Crystal, Symmetry, Case, Functional, Remark, Result, measured
CaCdO6Si2, C2/c, -, HSE06, -, computed band gap 5.37 eV, -
BiMn2O2(PO4), Cmc21, -, r2SCAN+U, -, largest atomic moment 4.14 μB; magnetisation 0.00 T; lead of parallel spins over the best other order -16 meV per magnetic atom, -
AuCs2P, Cmcm, -, PBE, -, energy of formation -0.47 eV per atom, -
CrAlSi, P4/nmm, -, r2SCAN, -, volume 12.8 Å³ per atom, -
BeLi2O4Si, I-4, -, HSE06, -, computed least direct gap 8.49 eV, -
AlAu3Cl6, C2/m, -, r2SCAN+rVV10, -, net moment 0.00 μB per atom, -
CoNaO2, Pna21, -, r2SCAN, -, largest atomic moment 2.58 μB; magnetisation 0.00 T; lead of parallel spins over the best other order -213 meV per magnetic atom, -
CuF4Fe, I4/mcm, -, r2SCAN, -, volume 10.7 Å³ per atom, -
CsI3Sn, Cmcm, -, r2SCAN, -, density 4.61 g/cm³; energy above competing phases 14 meV/atom; cohesive energy 2.60 eV/atom, -
Cu4La5Ni8, I-4m2, -, r2SCAN, -, net moment 0.00 μB per atom, -
CrO2Sr, Cmcm, -, r2SCAN+U, -, volume 14.7 Å³ per atom, -
MnHF, Pmn21, -, r2SCAN, -, energy of formation -1.40 eV per atom, -
Bi2Ge2Te5, P-3m1, -, HSE06, -, computed least direct gap 0.26 eV, -
Mg4O5Pd, R-3m, -, PBE, -, shear modulus 93 GPa; Young's modulus 231 GPa, -
B2Fe2TiW, P-62m, without spin polarization, r2SCAN, -, density 9.99 g/cm³; cohesive energy 6.13 eV/atom; states at Fermi level 0.73 per eV per atom, -
B2C8Hf9, R-3m, -, r2SCAN, -, energy of formation -1.06 eV per atom, -
Dy2O2Te, I4/mmm, -, r2SCAN+rVV10, 4f moments left out, net moment 0.00 μB per atom, -
Co2O3, P-1, -, r2SCAN+U, -, density 5.99 g/cm³, Co2O3 (hexagonal): density 5.18 g/cm³
LuPt, Fm-3m, -, r2SCAN, -, net moment 0.00 μB per atom, -
AlHSe, I212121, -, r2SCAN+rVV10, -, computed band gap 1.91 eV, -
F3FeLi, Cmc21, -, r2SCAN, -, volume 11.0 Å³ per atom, -
Au3Bi2NaRb2, P2/m, -, r2SCAN+rVV10, -, energy above competing phases 21 meV/atom, -
Ni9O15Si2, P1, -, r2SCAN+U, -, density 5.31 g/cm³, -
C3La2Ni5, P4/mbm, -, r2SCAN, -, net moment 0.00 μB per atom, -